monoclinic Mn3WP2As2 (space group Pm) was studied in LDA, where its magnetization M equals 0.62 μB/atom.

Within PBEsol, rhombohedral RuCo3 (space group R-3m) ((0001) biaxial strain, ε = -3%) is found to have a magnetization M of 0.99 μB/atom.

Within PBEsol, RuPtMn2 (space group F-43m) (remark: not the ground state; doubtful) is found to have a magnetization M of 1.13 μB/atom.

rhombohedral CrNbC2 (space group R-3m) was studied in r2SCAN, where its magnetization M equals 0.54 μB/atom.